| formula | symmetry | method | remark | result |
|---|---|---|---|---|
| cesium lanthanum plutonium sulfide (Cs3LaPu2S6) | C2/m | r2SCAN+rVV10 | - | electrons per atom (filled shells, Pu 5f) 5.3; band centre from the valence band top (filled shells, Pu 5f) -0.67 eV; electrons per atom (filled shells, S 3p) 4.8; band centre from the valence band top (filled shells, S 3p) -2.65 eV |
| Zr4C2AsS | P-6m2 | r²SCAN | - | elastic constant (C11) 293 GPa; elastic constant (C12) 92.5 GPa; elastic constant (C13) 114 GPa; elastic constant (C33) 317 GPa; elastic constant (C44) 140 GPa |
| La2PdCu3Ge4 | P-4m2 | r²SCAN | - | unscreened plasma energy of free electrons 4.29 eV; least unscreened plasma energy over polarisations 3.49 eV; lowest plasmon 14.46 eV; sunlight absorbed by an opaque piece 41 %; daylight through a 10 nm film 27 %; width of hyperbolic range 0.00 eV |
| Sr-In-Bi compound Sr3In4Bi4 | Immm | r2SCAN+rVV10 | metallic, and in good metals electrons carry most of the heat | bulk over shear modulus 3.62; longitudinal sound speed 2.67 km/s; transverse sound speed 1.20 km/s; mean sound speed 1.35 km/s; Debye temperature 126 K; minimum lattice thermal conductivity 0.27 W/(m K) |
| C13H13Cl2NO | P21 | r2SCAN+rVV10 | - | electron effective mass 9.00 electron masses |
| C6H16Br4CuN2 | P-1 | r2SCAN+rVV10 | - | electron mass (along a) 39 m_e; electron mass (along b) 44 m_e |
| B1 Se3 Y4 | Cmmm | r²SCAN | - | elastic constant (C44) 44.3 GPa; elastic constant (C55) 77.4 GPa; elastic constant (C66) 45.4 GPa |
| rubidium potassium tin bromide (RbKSn2Br6) | R3 | HSE | - | theoretical least direct gap 2.76 eV; theoretical band gap with spin-orbit coupling 2.49 eV; theoretical least direct gap with spin-orbit coupling 2.50 eV |
| cesium beryllium hafnium telluride (Cs2BeHfTe4) | Fddd | r2SCAN+rVV10 | - | volume 40.2 Å³ per atom |
| Hf-Zr compound HfZr5 | P-62m | r²SCAN | - | resistivity times mean free path along worst axis 18.7 ×10⁻¹⁶ Ω m² |
| Mg-Zn-Ga compound MgZnGa2 | Cmcm | r²SCAN | - | electrons per atom (filled shells, Zn 3d) 9.9; band centre from the Fermi level (filled shells, Zn 3d) -8.03 eV; electrons per atom (filled shells, Ga 4s) 1.4; band centre from the Fermi level (filled shells, Ga 4s) -6.56 eV; electrons per atom (filled shells, Ga 4p) 2.8; band centre from the Fermi level (filled shells, Ga 4p) -3.71 eV |
| C8H20Cl4N2Pb | P21/c | r2SCAN+rVV10 | - | electron effective mass 0.63 electron masses |